crystal & symmetry & method & n(0) & ion-clamped dielectric constant & real refractive index (589 nm) & double refraction at long wavelengths & birefringence at a wavelength of 589 nm & Abbe number \\
\hline
NaSCN & Pnma & r²SCAN shifted to the HSE06 gap & 1.77 & 3.12 & 1.81 & 0.431 & 0.476 & 26 \\